Computed values

Formula & Space group & Case & Method & Remark & Result \\
\hline
exchange reaction Si(CH₃)₃(N(CH₃)₂) (g) + SiCl(CH₃)₃ (g) → SiCl(CH₃)₂(N(CH₃)₂) (g) + Si(CH₃)₄ (g) & - & - & ωB97X-D3(BJ) & - & new Si–Cl bond length in the first product 2.09 Å; Mayer's bond order for the new silicon-chlorine bond in the first-listed product 1.10; Hirshfeld partial charge on the Si atom of the first product 0.40 e; distance between the newly bonded Si and C atoms in the second product 1.88 Å; Mayer bond order of the new Si-C bond in the second product 1.12; Hirshfeld (stockholder) charge on the second product's Si atom 0.39 e \\
ordered Hf₀.₅Zr₀.₅O₂ & Pc & W–H defect pair (W_{Hf}–Hᵢ), overall spin moment 1 μB when the defect charge is -2, 0 μB when it is -3, metastable arrangement when it is -3 & HSE06 hybrid DFT & such values missed their lab check & relaxation energy in charge state -2, from the equilibrium geometry of charge state -3 0.79 eV; Huang–Rhys factor on the q = -2 potential energy surface, starting from the q = -3 structure 23; effective mode energy in charge state -2, one-dimensional -2/-3 configuration coordinate 26 meV; relaxation energy in charge state -3, from the equilibrium geometry of charge state -2 0.70 eV; Huang–Rhys factor on the q = -3 potential energy surface, starting from the q = -2 structure 20; effective mode energy in charge state -3, one-dimensional -2/-3 configuration coordinate 25 meV \\
clean (101̄0) surface of wurtzite ZnO & - & surface Zn atom (bonded to 3 O, and to F of the adsorbate; level with the adsorbate-free surface's top heavy atom) beside intact adsorbed MoF6, surface coverage 0.75 nm⁻² & PBEsol ΔSCF on r²SCAN+rVV10 geometries & its lab check passed, but had no case like this; its calibration, in a metal, may not carry over; at best metastable, as a reacted form is lower; a bond of the surface opens & E_B(Zn 2p3/2) (adsorbate-free surface E_vac = 0, calibrated to one experimental line) 1026.71 eV \\
hydroxylated α-Al₂O₃(0001) surface with 15.3 bridging OH groups per nm² & - & band of the O-H stretch of hydrogen-bonded OH bonded to two Al and Ru (one mode per cell) at the reacting site after the step Ru(dmbd)(CO)3 → Ru(dmbd)(CO)2* + CO (dmbd = 2,3-dimethylbutadiene), cell area 1.4 nm² & rev-vdW-DF2 & such values missed their lab check in r2SCAN+rVV10; the product may have lower forms & harmonic vibrational frequency 3282 cm-1 \\
Si(111), with one H on each top Si atom, after 5.2 exchanges per nm² of H for Cl & - & one impact of a neutral 25 eV Ar atom, incident along the normal, on a line that passes 1.16 Å from Cl 2.0 Å above the top and 1.16 Å from Si 0.1 Å below the top, slab at 0 K, depths below the host's highest atom, negative above it & r²SCAN molecular dynamics & one trajectory, not a mean & projectile d_NN (t = 1.2 fs) 3.66 Å; projectile d_NN (t = 7.1 fs) 3.05 Å; projectile d_NN (t = 13 fs) 2.47 Å; projectile d_NN (t = 19 fs) 1.99 Å; projectile d_NN (t = 24.1 fs) 1.80 Å; projectile d_NN (t = 26.8 fs) 1.83 Å \\
Al1 N1 & - & substitutional Co impurity at the Al site (CoAl), charge -1, spin 3/2, about C3v symmetry, nucleus: Al with 4 N at 1.89 Å, 4.99 Å from the atom with the most spin & DD-PBE0 on HSE06 geometries & the isotropic part lacks core polarization & ²⁷Al Fermi contact coupling A_iso 1.06 MHz; b(²⁷Al) = (A_∥ − A_iso)/2 0.25 MHz \\
α-cristobalite SiO2(101) with 4.9 single silanols per nm² & - & band of the bend of OH bonded to Si (mixed with the Si-O stretch of O bonded to Hf and Si; one mode per cell) at the reacting site after the step O-Hf(OMe)3* → O-HfH(OMe)2* + H2C=O (earlier: Hf(OMe)4 monomer binds at O-H and loses OMe as MeOH), 1.6 nm² cell & r²SCAN+rVV10 & the product may have lower forms & weight of the assigned motion in the band 23 % \\
ligand-exchange pathway from TiH₃I + SiH₄ to TiH₄ + SiH₃I in the gas phase & - & - & transition-state theory with Eckart tunneling on PBE0-D3(BJ)//ωB97X-D3(BJ) & not checked against measurements & log₁₀[k_∞(100 °C)/(cm³ molec⁻¹ s⁻¹)] -26.5; log₁₀[k_∞(200 °C)/(cm³ molec⁻¹ s⁻¹)] -22.9; log₁₀[k_∞(300 °C)/(cm³ molec⁻¹ s⁻¹)] -20.5; log₁₀[k_∞(400 °C)/(cm³ molec⁻¹ s⁻¹)] -18.9 \\
a 2-atom Mn cluster on bare θ-TaN(0001), ending in Ta & - & lowest form found, unreacted with the surface & DFT (PBEsol) & the same calculation in r2SCAN+rVV10 missed its lab check; its magnetic state differs between methods & energy gain per atom on clustering of isolated adatoms (positive if clustering is favorable) 0.19 eV; single-atom removal energy, referenced to an isolated adatom on the surface 0.39 eV; average energy per atom needed to remove all atoms of the cluster from the surface to vacuum as free atoms 3.96 eV \\
amorphous Ga₂O₃ & - & Ga atom (bonded to 5 O; 2.94 Å from the defect) at an O vacancy holding one H (charge +1; as H on metal; the missing O was bonded to 3 Ga; nearest metals Ga at 1.9 Å, Ga at 2.2 Å, Ga at 2.6 Å, Ga at 2.7 Å and Ga at 2.9 Å) & r2SCAN meta-GGA & not checked against measurements; a learned potential made the glass; without the cell's charged background, about 0.2 eV higher per unit of positive charge; with the core hole its sign may differ & initial-state Ga 1s binding energy relative to the average for gallium in the defect-free film -0.02 eV; Ga 1s binding energy shift without final-state effects, relative to the same atom in the absence of the defect 0.09 eV \\
TaC & Fm-3m & free-standing 1.12 nm thick (100) film, 5 atomic layers, 300 K, current along [011], by projection on atomic spheres & r2SCAN meta-GGA & - & fraction of the ballistic conductance carried by layer 1 from the top (Ta/C) 19.4 %; fraction of the ballistic conductance carried by layer 2 from the top (Ta/C) 21.2 %; fraction of the ballistic conductance carried by layer 3 from the top (Ta/C) 18.8 % \\
rutile (TiO₂) & - & substitutional Au impurity at the Ti site (AuTi), spin state with total moment 0 μB for defect charge +1 and 1 μB for defect charge 0 & r2SCAN meta-GGA & one charge is never the lowest (negative U); depends on the cell's size; a lower state was found; such values missed their lab check & relaxation energy in charge state +1, from the equilibrium geometry of charge state 0 0.86 eV; Huang–Rhys factor on the q = +1 potential energy surface, starting from the q = 0 structure 13; effective mode energy in charge state +1, one-dimensional +1/0 configuration coordinate 61 meV; relaxation energy in charge state 0, from the equilibrium geometry of charge state +1 0.83 eV; Huang–Rhys factor on the q = 0 potential energy surface, starting from the q = +1 structure 13; effective mode energy in charge state 0, one-dimensional +1/0 configuration coordinate 59 meV \\
a-Zn₂SiO₄ & - & reaction Si-O + H2 → Si-H + H-O of one molecule with one Si-O bond, product state of a bond of 1.61 Å taken as typical, attacked Si having 4 O neighbours, leaving O having 1 Si and 2 Zn neighbours at 118° and 148° from the bond & r²SCAN+rVV10 & a learned potential made the glass; reducing the cations instead may be far more favourable; the attacked bond doesn't fully break & attacked-Si Bader charge 3.12 e; q_Bader(leaving O) -1.38 e; atoms-in-molecules (AIM) net charge of the molecule's attacking hydrogen -0.67 e; transferred-H Bader charge 0.63 e \\
an O vacancy with added H near the interface of monoclinic HfO2(001) on amorphous SiO2 & - & 1.5 Å into the monoclinic HfO2 from interface 1 & HSE06 hybrid DFT & one site in one model; a metastable level; the defect moves or rebonds away from this site; includes a wider rearrangement of the stack; this method missed its lab check & (0/-1) charge transition level above the VBM of monoclinic HfO₂ 4.49 eV \\
reaction AlH3(N(CH3)3)* → AlH3* + N(CH3)3* on Al-terminated θ-CuAl2(001) precovered with 0.5 iPr-amd per nm² & - & 1.83 nm² cell, iPr-amd: N,N'-diisopropylacetamidinate & rev-vdW-DF2 & this method missed its lab check on clean surfaces' barriers; only an estimate, as no saddle converged & E_a from the adsorbed reactant 0.73 eV; apparent activation energy relative to the gas-phase reactant -0.93 eV \\
C-doped GaAlAs₂ (P-4m2, 3.12% of Al sites substituted, 3.4×10²⁰ cm⁻³) & - & ordered alloy phase, periodic dopants in the neutral charge state, undoped r2SCAN lattice vectors, spin-orbit effects omitted & TASK on r²SCAN geometries & not checked against measurements & change in VBM energy due to doping, with the host atom cores as reference 0.013 eV; unfolded spectral weight of the valence band maximum 99 %; proportion of the VBM wavefunction residing on C 0.3 %; E_v(minority spin) − E_v(majority spin) 0.008 eV; doping-induced conduction band edge shift (aligned at the host cores) -0.042 eV; fraction of spectral weight preserved at the conduction band edge 91 % \\